Calculated properties

crystal	theory	remark	ΔE_form (ref. SiH4(g) and H2(g)) [eV]
SiH2 adsorbed on Mo(111)	r2SCAN+rVV10//rev-vdW-DF2	the same calculation in rev-vdW-DF2 missed its lab check	-2.55